Computed values

an extra Ta atom in fluorosilicate glass (SiOF) with 7% F, charge 0, mean over cells' lowest sites / r2SCAN meta-GGA (remark: this method missed its lab check; the glass is a bond-switching model) / minimum interatomic distance to Ta 1.87 angstrom
cubic carborundum (SiC) (No. 216), substitutional Ta on the Si site at a perfect screw dislocation, Burgers vector 1/2⟨110⟩, line along ⟨110⟩, core structure: glide set, reconstructed with a double period, one defect per 12.3 Å of line / r2SCAN meta-GGA / nearest-neighbor distance of Ta at the dislocation core, charge state +1 1.96 angstrom / Löwdin charge on Ta at the dislocation core in charge state +1 1.23 e / distance of the lowest-energy site from the dislocation core centre, charge state +1 3.1 angstrom / Voronoi excess volume, before segregation, of its most favourable core site at charge +1 2.7 %